Q: What does MACE-MPA-0 (machine-learned potential) give for Ta substituting for Nb (site 1 of 2) in NbIr in Pmma (1 in 12)?
A: The substitutional energy is -0.24 eV.

Task: estimate the HSE06+D3(BJ) result for CdPbBr2I2 in C2/m.
Answer: theoretical min. direct gap 3.702 eV and hole conductivity effective mass (directional harmonic mean) 0.800 mₑ

Task: estimate the PET-OMat-S (machine-learned potential) result for Al5Co2Rh2Ru in Cm.
Answer: minimum optical phonon frequency ω_min at the Γ point (imaginary modes negative) 159.3 cm-1

Task: estimate the GGA-PBEsol result for a (100) slab of Zn4CuIr3 in I4/mmm (thickness t = 6.3 Å) (remark: doubtful).
Answer: DOS near E_F (about ±0.2 eV) 0.565 states/eV per atom